wurtz-stannite Ag2CdSiS4 | r2SCAN | field gradient Vzz (Ag) 4.90 ×10²¹ V/m² | field gradient's asymmetry (Ag) 0.61 | field gradient Vzz (Cd) 2.82 ×10²¹ V/m² | field gradient's asymmetry (Cd) 0.38 | field gradient Vzz (Si) 0.23 ×10²¹ V/m² | field gradient's asymmetry (Si) 0.50
silver lead chloride (Ag2PbCl4) (C2/m) | r2SCAN shifted to the HSE06 gap + SOC | refractive index at long wavelengths 2.02 | electronic permittivity 4.06 | refractive index at 589 nm 2.09 | birefringence at long wavelengths 0.085 | birefringence at 589 nm 0.099 | Abbe number 19
Y7SiSe5 (Cmcm) | r2SCAN | states at the Fermi level per eV per atom of its element (Y 4d) 0.76 | states at the Fermi level per eV per atom of its element (Si 3p) 0.073 | states at the Fermi level per eV per atom of its element (Se 4p) 0.061
strontium cobalt germanide (SrCoGe2) (R-3m) | r2SCAN | field gradient Vzz (Sr) -0.06 ×10²¹ V/m² | field gradient's asymmetry (Sr) 0.00 | quadrupole coupling size (Sr) 0.447 MHz | highest NQR line (Sr) 0.075 MHz | field gradient Vzz (Co) 5.68 ×10²¹ V/m² | field gradient's asymmetry (Co) 0.00
yttrium rhodium carbide (YRh3C) (Pm-3m) | r2SCAN | mean Bader charge (Y) 1.74 e | mean Bader charge (Rh) -0.32 e | mean Bader charge (C) -0.79 e
tantalum molybdenum silicide (TaMo4Si3) (I4/mcm) | r2SCAN | interband ε2 (0.5 eV) 107 | interband ε2 (0.75 eV) 60 | interband ε2 (1 eV) 46 | interband ε2 (1.25 eV) 43 | interband ε2 (1.5 eV) 33 | interband ε2 (2 eV) 23
La3PbC (Pm-3m) | r2SCAN | states at the Fermi level per eV per atom of its element (La 5d) 0.64 | states at the Fermi level per eV per atom of its element (La 4f) 0.075 | states at the Fermi level per eV per atom of its element (Pb 6s) 0.008 | states at the Fermi level per eV per atom of its element (Pb 6p) 0.082 | states at the Fermi level per eV per atom of its element (C 2p) 0.14
Fr2SiSb2 (Ibam) | r2SCAN+rVV10 | volume 44 Å³ per atom